First-principles data

* clean (100)-oriented TiN surface, inhibitor layer of trimethoxy(phenyl)silane (bound by SiPh(OMe)3 → SiC8H11O2* + CH3O*), 1.78 nm² periodic slab, molecular surface concentration 0.6 nm⁻²: r2SCAN+rVV10 average Si-N bond length to the surface 1.70 Å, average O-Ti bond length to the surface 2.30 Å, average Bader charge on each molecule's largest adsorbed fragment 0.66 e, dipole moment change per cell with respect to the uninhibited surface (positive end outward = positive) 0.36 e Å